[PBEsol] Mo (Im-3m), Ta randomly substituted for Mo, N_defects/N_sites = 12.0/100: minimum interatomic distance r_min for Ta-Ta pairs = 2.74 angstrom, minimum interatomic distance r_min for Ta-Mo pairs = 2.68 angstrom, minimum interatomic distance r_min for Mo-Mo pairs = 2.66 angstrom